Calculations on an orthorhombic ordered PbTe0.5S0.5(121) slab (Pmn21) with r²SCAN yield a surface energy γ of 0.26 J/m^2.